DFT results

## EtNH2 adsorbed on bare RuAl(110), associative (non-dissociative) adsorption at 1.00 nm⁻²
vdW-DF2 results
remark: the same calculation in r2SCAN+rVV10 missed its lab check
binding energy to the surface (negative if bound): -0.97 eV

## TiCl4 on an initially clean (110) surface of InAs, associative (non-dissociative) adsorption at 0.64 nm⁻²
rev-vdW-DF2//r²SCAN+rVV10 results
remark: the same calculation in r2SCAN+rVV10 missed its lab check
binding energy to the surface (negative if bound): -0.78 eV

## SiH4 adsorbed on AlN(0001) with OH on 3/4 of the top Al atoms and H2O on the remaining 1/4, associative (non-dissociative) adsorption at 1.00 nm⁻²
RPBE-D3//r²SCAN+rVV10 results
remark: not checked against measurements; the slab has an unscreened polarization field; the surface is metastable, as it has a lower form
binding energy to the surface (negative if bound): -0.21 eV

## AlMe3 adsorbed on Si(111), with one CH3 on each top Si atom, coverage 0.87 per nm², intact
RPA@PBEsol//r²SCAN+rVV10 results
remark: not checked against measurements; counts from the monomer, though the vapour can be largely dimers
binding energy to the surface (negative if bound): -0.31 eV

## BiMe3 adsorbed on α-cristobalite SiO2(101) with 4.9 single silanols per nm², associative (non-dissociative) adsorption at 0.61 nm⁻²
RPBE-D3//r²SCAN+rVV10 results
remark: the same calculation in r2SCAN+rVV10 missed its lab check
binding energy to the surface (negative if bound): -0.46 eV

## CH2F2 on hydroxylated anatase TiO2(001) with 4.7 terminal OH per nm², associative (non-dissociative) adsorption at 0.78 nm⁻²
rev-vdW-DF2//r²SCAN+rVV10 results
remark: not checked against measurements; the real surface's reconstruction is left out
binding energy to the surface (negative if bound): -0.28 eV

## SiH4 adsorbed on bare diamond(100), with symmetric dimers (2×1), coverage 0.99 per nm², intact
RPA@PBEsol//r²SCAN+rVV10 results
remark: not checked against measurements; at best metastable, as a reacted form is lower in r2SCAN+rVV10
binding energy to the surface (negative if bound): -0.16 eV

## RuO4/a-Al2O3 with 7.2 surface OH groups per nm², associative (non-dissociative) adsorption at 0.90 nm⁻²
rev-vdW-DF2//r²SCAN+rVV10 results
remark: not checked against measurements; one small patch, and a learned potential made the glass; the surface is metastable, as it has a lower form
binding energy to the surface (negative if bound): -0.68 eV

## HCl/m-WO3(001) (clean surface), associative (non-dissociative) adsorption at 0.92 nm⁻²
r²SCAN+rVV10 results
remark: not checked against measurements
binding energy to the surface (negative if bound): -0.65 eV

## Al(Me-amd)(CH3)2 on the Al/Rh-terminated RhAl(110) surface, Me-amd: N,N'-dimethylacetamidinate
optB88-vdW//rev-vdW-DF2 results
remark: the same calculation in rev-vdW-DF2 missed its lab check
ΔE_ads (negative for stable adsorption): -1.72 eV
ΔEf [Al(s), CH4(g), NH3(g), H2(g) reference]: 2.57 eV

## cyclo[CH2CH2CH2CH2CHCH] adsorbate on the Si-terminated (110) surface of Mo3Si
RPBE//rev-vdW-DF2 results
remark: the same calculation in rev-vdW-DF2 missed its lab check
ΔE_ads (negative for stable adsorption): 0.29 eV
formation energy w.r.t. CH4(g) + H2(g): 6.31 eV

## tBuCOOH adsorbed on hydroxylated monoclinic ZrO2(-111), with 4.5 bridging OH per nm², associative (non-dissociative) adsorption at 0.75 nm⁻²
r²SCAN+rVV10 results
remark: not checked against measurements; at best metastable, as a reacted form is lower in r2SCAN+rVV10
binding energy to the surface (negative if bound): -1.49 eV

## trifluoroacetylacetone (enol) adsorbed on Si0.5Ge0.5(100)-(2×1), with one H on each dimer atom, associative (non-dissociative) adsorption at 0.82 nm⁻²
ωB97M-V//r²SCAN+rVV10 results
remark: not checked against measurements; one random arrangement of the alloy; at best metastable, as a reacted form is lower in r2SCAN+rVV10
binding energy to the surface (negative if bound): -0.53 eV

## H2O adsorbed on Ru(0001) precovered with 9.8 CO per nm², 1.02 nm² cell
rev-vdW-DF2 results
remark: this method missed its lab check on clean surfaces
ΔE_ads (negative for stable adsorption): -1.08 eV
ΔE_ads relative to the clean surface (positive = weaker adsorption): -0.47 eV

## N2 adsorbed on Al/Sc-terminated Al3Sc(111)
RPBE//rev-vdW-DF2 results
remark: the same calculation in rev-vdW-DF2 missed its lab check
ΔE_ads (negative for stable adsorption): 0.44 eV
formation energy w.r.t. NH3(g) + H2(g): 2.05 eV

## TiCl4 adsorbate on a clean bixbyite In2O3(111) slab, associative (non-dissociative) adsorption at 0.56 nm⁻²
r²SCAN+rVV10 results
remark: not checked against measurements; partly dissociated, with a bond stretched by over 18%; at best metastable, as a reacted form is lower in r2SCAN+rVV10; a bond of the surface opens
binding energy to the surface (negative if bound): -2.50 eV